1. In-Ga-Zn oxide (amorphous, 3:2:1 metal atomic ratio), H atom (of a hydroxyl; nearest O at 0.983 and 1.74 Å; its O has Zn at 1.93 Å (which has 4 O), Zn at 1.94 Å (4 O)) at interstitial H (charge +1; as a hydroxyl; nearest metals Zn at 2.4 Å, Ga at 2.5 Å, Zn at 2.5 Å, In at 2.9 Å and In at 3.1 Å): HSE06 on r2SCAN geometries (remark: such values missed their lab check, which had only other elements; a learned potential made the glass) ²H quadrupole coupling C_Q (eQV_zz/h) 0.232 MHz, η (EFG) 0.09
2. In-Ga-Zn oxide (amorphous, 2:3:1 metal atomic ratio), O atom (bonded to 2 In and 1 Ga; 2.51 Å from the defect) at interstitial H (charge +1; as a hydroxyl; nearest metals Ga at 2.4 Å, Ga at 2.7 Å, Ga at 2.7 Å, Ga at 3.4 Å and In at 3.5 Å): LAK on r2SCAN geometries (remark: such values missed their lab check; a learned potential made the glass) ¹⁷O C_Q 5.98 MHz
3. the reaction Al(N(CH3)2)3* → Al(N(CH3)2)2* + N(CH3)2* on Al/Sc-terminated Al3Sc(111) precovered with 5.4 I per nm², 2.03 nm² cell: harmonic transition-state theory on rev-vdW-DF2 (remark: this method missed its lab check on clean surfaces' barriers; any barrier to entering the layer is left out; may be too fast, as any rise to the separated fragments isn't counted) log10 of the reactive sticking coefficient at 300 °C, neglecting site blocking by the layer -7.3
4. wurtzite AlN, Sc–Zr defect pair (Sc<sub>Al</sub>–Zr<sub>Al</sub>), charge 0, spin 1/2, about C1 symmetry, nucleus: Zr with 4 N at 2.04 to 2.12 Å, part of the defect and with the most spin: r2SCAN on HSE06 geometries spin-up minus spin-down electron count in the atom's Voronoi cell 0.313 electrons